RbLiCd3O4 [Cm], +1% uniaxial strain along [010]; HSE; longest Li–X distance (X = first-shell neighbor): 2.108 Å; average transverse strain: -0.342 %
Li3ClI2 [Imm2], +1.5% biaxial strain in the (001) plane; r²SCAN; longest Li–X distance (X = first-shell neighbor): 2.473 Å; out-of-plane strain ε<sub>⊥</sub> for the (001) orientation: -2.348 %